DFT results

RhPdZnGa in F4̄3m / r²SCAN / Drude plasma frequency 5.91 eV / square root of the mean-square Fermi velocity 6.08 ×10⁵ m/s / electrical resistivity times electron MFP 11.2 ×10⁻¹⁶ Ω m²
double perovskite Cs₂NaBiF₆ / r²SCAN / cesium 5p occupation number per atom 5.9 / band center ε_5p − E_VBM of occupied Cs states -6.08 eV / bismuth 6s occupation number per atom 1.8 / band center ε_6s − E_VBM of occupied Bi states -7.18 eV / bismuth 6p occupation number per atom 1.0 / band center ε_6p − E_VBM of occupied Bi states -3.88 eV
CaIrZnGa in C2/m / r²SCAN / calcium electric field gradient (Vzz) 2.85 ×10²¹ V/m² / EFG asymmetry parameter η at the Ca site 0.92 / abs(CQ) for Ca 2.82 MHz / highest nuclear quadrupole resonance frequency of calcium 0.549 MHz / zinc electric field gradient (Vzz) 8.75 ×10²¹ V/m² / EFG asymmetry parameter η at the Zn site 0.49
RaSbO2Br in Cmcm / r2SCAN shifted to the HSE06 gap / index of refraction along a at a wavelength of 589 nm 2.01 / refractive index along the b axis at 589 nm 1.95 / nc(589 nm) 2.07